- InGaS<sub>3</sub> in P6<sub>1</sub>, hexagonal, point defect Sn<sub>In</sub>, substitution level 1/6: r2SCAN substitutional energy 1.5 eV